DFT results

According to one-shot HSE06 on r²SCAN+rVV10 orbitals and geometries, a free-standing (101) film of 12 cation layers cut from polar orthorhombic (Pca21) HfO2 (polar axis c, 1×2 cell, with 1 × (O²⁻ added on the positive face and O²⁻ taken off on the negative face) per 73 Å² cell) (remark: not checked against measurements) has a surface energy σ (mean of both faces) of 1.8 J m⁻², a relative energy with the bulk monoclinic (P21/c) phase set to zero of 405.4 meV per cation, a polymorph energy of the bulk from which the slab was cut, measured from the monoclinic (P21/c) bulk of 71.9 meV per cation, a reaction energy ΔE_r for placing charges on the bare slab's two surfaces (per pair, exothermic if negative) of -2.643 eV and a Δ(E_vac − E_VBM) relative to the bare film (bulk VBM, mean of the two faces) of 0.10 eV.
According to LDA on r²SCAN+rVV10 geometries, an isolated slab with 5 metal-atom layers built from bulk antipolar Pbca Hf0.5Zr0.5O2 in the (001) orientation (indexed on a 10.0 × 5.2 × 5.1 Å cell, Hf and Zr in alternate planes, bare) (remark: not checked against measurements) has a surface energy σ (mean of both faces) of 2.0 J m⁻², a relative energy with the bulk monoclinic (P21/c) phase set to zero of 689.8 meV per cation, a polymorph energy of the bulk from which the slab was cut, measured from the monoclinic (P21/c) bulk of 27.2 meV per cation and a vacuum-level difference ΔE_vac between the two sides (absolute value) of 0.00 eV.
According to r²SCAN+rVV10, a free-standing (111) film of 5 cation layers cut from monoclinic (P21/c) ZrO2 (with 1 HF taken up on each face per 49 Å² cell) (remark: not checked against measurements) has a surface energy σ (mean of both faces, relative to the crystal and free HF at 0 K) of 0.8 J m⁻², a total energy referenced to the bulk monoclinic (P21/c) crystal and isolated HF molecules at T = 0 K of 255.1 meV per cation and a total-energy change on adsorption per HF added to the pristine slab (negative if stabilizing) of -2.273 eV.